O10 Ti2 Zr3 (space group I4/mmm, no. 139), at 1.5 GPa by DFT (PBE) (remark: doubtful) → directionally averaged hole effective mass (harmonic mean) 0.651 m₀
δ-NbN by DFT (r2SCAN) (remark: doubtful: it includes the strain energy of another functional's geometry) → total energy with respect to the P63/mmc structure 203.2 meV/atom